Simulation summary

diffusion of the pair of substitutional Sb and a vacancy on Si sites along the (101) twin boundary in MnP-type NiSi was studied in RPBE (remark: not checked against measurements), where its E_seg relative to the same defect in bulk NiSi (negative = bound) equals -0.35 eV.